Simulation summary

GGA-PBEsol gives wurtzite GaN with Fe on 8.33% of the cation sites (stress-free, one quasi-random Ga44Fe4N48 cell, uniform polarization reversal through the layered hexagonal structure) (remark: not checked against measurements; an electronic state is unsure) an activation barrier for ferroelectric switching of 423.8 meV per formula unit and a relative energy of the reversed state (initial state = 0, dopants not redistributed) of 0.0 meV per formula unit.

PBEsol on HSE06 geometries gives the H–vacancy complex (H$_{\mathrm{i}}$–V$_{\mathrm{O}}$) in zircon (O$_{4}$SiZr) (charge 0, spin 1/2, about Cs symmetry, nucleus: Zr with 7 O at 2.09 to 2.30 Å and 1 H at 2.36 Å, 3.76 Å from the atom with the most spin) (remark: hardly checked against measurements for such a metal; this charge is never the stable one; much of the isotropic part may be the PAW potential's error; the isotropic part is numerically unsure by about 3 MHz; the orbital term is left out, and may be large; the isotropic part lacks core polarization) an a$_{iso}$(⁹¹Zr) of 7.45 MHz.

RPBE//rev-vdW-DF2 predicts that N(ads) on Ru(0001) with an existing CH$_{2}$CHCHCH$_{2}$ coverage of 2.0 nm⁻² (supercell area of 1.02 nm²) (remark: the same calculation in rev-vdW-DF2 missed its lab check on clean surfaces) has a formation energy ΔE$_{f}$ with respect to gaseous NH$_{3}$ and H$_{2}$ of 0.12 eV and a change in adsorbate binding energy from the clean surface (positive = weakened, negative = strengthened) of 0.07 eV.

HSE predicts that Sn on Se's site in MgZn7Se8 (F-43m) (an ordered alloy, on the 16e site with 4 Zn neighbours at a mean 2.47 Å) (remark: a further charge may be stable; a charge may not be stable) has a lower end of the stable charge-state range of -2 e.

ωB97M-V/SMD//B3LYP-D4 with no outer waters predicts that aqueous [Co(C3H4N2)2(H2O)4]³⁺ (octahedral, singlet, ligand bound by 2 ring N, protonated at ring N ×2; ligand, in any protonation state: pyrazole) has an IAO charge on Co of 1.45 e, a mean intrinsic atomic orbital charge per pyrazole ligand of 0.33 e, an average IAO charge per water ligand of 0.23 e and a net atomic charge of the most positive H from IAO population analysis of 0.460 e.

DD-r2SCAN gives the Zr–F complex (Zr$_{\mathrm{Y}}$–F$_{\mathrm{O}}$) in bixbyite O$_{3}$Y$_{2}$ (minimum-energy configuration at every charge state) (remark: not checked against measurements) a relaxation volume in charge state -1 with the Fermi level at the valence band maximum of 3.5 Å^3 and a defect relaxation volume in charge state -1 at E$_{F}$ = E$_{CBM}$ of -1.1 Å^3.

r²SCAN predicts that amorphous Ta$_{39}$Al$_{14}$N$_{47}$ with one added Hf atom (largest-void insertion with ionic relaxation, mean of the per-site values) (remark: this method missed its lab check; a learned potential made the glass; single hops understate the barrier to diffusion) has a minimum single-hop barrier of 2.35 eV and a saddle-point energy of the lowest-barrier hop relative to bulk Hf of 2.32 eV.

DD-r2SCAN predicts that a substitutional Sb impurity at the Zn site in cubic TeZn (minimum-energy configuration at every charge state) (remark: not checked against measurements) has a V$_{rel}$ (q = 0) of 23.9 Å^3, a slope of the defect formation energy versus biaxial strain in the (001) plane (tensile positive) for charge state 0 of -69 meV/%, a lowest slope of formation energy vs. tensile strain among defect orientations, uniaxial stress along [110], charge 0 of -46 meV/% and a highest slope of formation energy vs. tensile strain among defect orientations, uniaxial stress along [110], charge 0 of -22 meV/%.

LAK ΔSCF on r2SCAN geometries predicts that a Mo atom (bonded to 1 H at 1.89 Å and 8 Mo at 2.62 to 3.19 Å; bonded to the added H; in the electrode's outer plane) at H on O's site (1.0 Å outside the electrode's outer plane) in a stack of amorphous Al2O3 between Mo(110) electrodes with 6.2 more O per nm² (remark: atoms' shifts narrowly missed their lab check; one small model of the interface; the stack has a lower, rebuilt form) has a defect-induced shift in the Mo 3d binding energy of the same atom of -0.10 eV.

r²SCAN gives substitutional Ti on the Ru site in amorphous Ru$_{50}$Zr$_{50}$ (site average) (remark: this method missed its lab check; a learned potential made the glass; some hops differ from the host atom's; sites were chosen for an easy hop of the host's atom) a vacancy-hop activation energy relative to Ru self-diffusion (migration barrier difference minus binding energy) of 0.87 eV.

HSE06 on r2SCAN geometries predicts that a Ga atom (bonded to 5 O; 3.49 Å from the defect) at interstitial H (charge -1; as H on metal; nearest metals Ga at 1.6 Å, Zn at 2.1 Å, Ga at 2.9 Å, Zn at 3.0 Å and Zn at 3.3 Å) in amorphous ternary oxide containing gallium and zinc in a mole ratio of 1 to 1 (remark: such values missed their lab check; a learned potential made the glass; usually not the lowest form at this charge) has a ⁷¹Ga quadrupole coupling constant (C_Q) of 20.4 MHz.

r2SCAN ΔSCF on r2SCAN+rVV10 geometries predicts that a C atom (in a molecule with no bond to the surface; bonded to 2 H and 2 C) of intact adsorbed (2,4-dimethylpentadienyl)(ethylcyclopentadienyl)ruthenium on NH$_{2}$- and NH-covered beta-phase Si$_{3}$N$_{4}$(0001) (6.0 and 6.0 per nm², respectively) (coverage 0.67 × 10¹⁴ cm⁻²) (remark: its lab check passed, but had no case like this) has a C 1s core-level binding energy (CLBE, from the surface's pre-adsorption vacuum level, aligned to one measured peak) of 289.81 eV.